Computed values

| Crystal | Symmetry | System | Functional | Lowest zone-centre optic mode frequency (negative when imaginary) [cm^-1] |
|---|---|---|---|---|
| PtPdGe2 | P21/m | - | PET-OMat-S (machine-learned potential) | 60.21 |
| Cu1 H3 K1 | I4/mcm, tetragonal | - | r2SCAN | -373.0 |
| hexagonal close-packed Zr | - | - | PBEsol | 68.21 |
| C7 Pb1 Si6 | R3m, rhombohedral | - | MACE-MPA-0 (machine-learned potential) | 62.55 |
| O1 Pb2 S1 | R-3m, rhombohedral | - | MACE-MPA-0 (machine-learned potential) | -124.0 |
| ordered W0.5Mo0.5SSe | - | two-dimensional (2D) nanosheet | PBE | 114.9 |
| Ba1 O6 Pb1 Zr2 | Amm2, orthorhombic | - | MACE-MPA-0+D3(BJ) (machine-learned potential) | -38.26 |
| Al2 N1 P1 | P3m1, trigonal | - | optB88-vdW | 153.5 |
| Al1 Ge2 O6 Ta1 | P4/mmm, tetragonal | - | MACE-MPA-0 (machine-learned potential) | -254.4 |
| As6 Ga1 In5 | P-4m2, tetragonal | at 1 GPa | MACE-MPA-0 (machine-learned potential) | 39.17 |
| ordered Ge0.75Si0.25 | P3m1, trigonal | ε = -1.5% along [0001], all other strain components zero | GFN1-xTB (tight binding) | 51.28 |
| ScHfIr4 | F-43m | - | PET-OMat-S (machine-learned potential) | -72.34 |